First-principles data

YFe4As2 (P42/mnm) by HSE06 -> DOS within ~0.4 eV of E_F 0.253 states/eV per atom, electron spin polarization in an energy window around E_F -52.60 %, largest local spin magnetic moment μ_spin 2.836 μ_B
rhombohedral Pd2Se3(0001) slab (R-3c), film 10.9 angstroms in thickness by r2SCAN+rVV10 -> DOS within ~0.4 eV of E_F 0.478 states/eV per atom